First-principles data

With r²SCAN, we obtain for SrIr$_{4}$Al$_{2}$Si$_{2}$ (P4/nmm, no. 129) a modulus of rigidity of 111 GPa and a modulus of elasticity of 270 GPa.
With r²SCAN, we obtain for Ag$_{8}$Mn$_{7}$PoF$_{48}$ (P1, no. 1) a mean atomic volume of 13.1 Å^3/atom.
With HSE, we obtain for CaCdFeAlO5 (P212121) a computed energy gap of 3.07 eV.
Calculations on TiV$_{2}$BC$_{2}$ (Cmcm, no. 63) with r²SCAN yield a ΔE$_{f}$ of -0.77 eV/atom.
Calculations on Ga$_{2}$(CN$_{2}$)$_{3}$ (R$\bar{3}$c, no. 167) with HSE yield a computed energy gap of 3.06 eV.
Calculations on Pd8H7 (Fm-3m) with r²SCAN yield a formation energy ΔE$_{cp}$ relative to the most competing phases of 45 meV atom⁻¹ and a density of states at the Fermi energy of 0.23 per eV per atom.
With HSE, we obtain for Ca$_{2}$CdO$_{3}$ (Fddd, no. 70) a computed smallest direct gap of 4.15 eV and a computed fundamental gap including spin–orbit effects of 4.04 eV.
Calculations on Rb2HfO2(O2) (C2/c) with r²SCAN yield a bulk modulus B of 45 GPa.
Calculations on a (1 0 5) slab of Ag$_{4}$Zn$_{3}$ (I4/mmm, no. 139) with r²SCAN yield a work function Φ of 4.41 eV.
Calculations on Ni$_{8}$CrGe$_{7}$Te$_{8}$O$_{48}$ (P312, no. 149) with r2SCAN+U yield a ΔE$_{f}$ of -1.44 eV/atom.
With r²SCAN, we obtain for the H$_\text{i}$ defect in ScGa$_{3}$ (P6$_{3}$/mmc, no. 194) an interstitial hydrogen binding energy of -0.44 eV, a partial atomic volume of a single added H atom of 11.5 Å^3 and a Δμ$_{tot}$ of the cell upon incorporation of a single H atom of 0.00 μ_B.
Calculations on a (1 1 2) slab of Fe$_{3}$B$_{4}$ (Immm, no. 71) with r²SCAN yield an E$_{ads}$(H) from r2SCAN of -0.56 eV.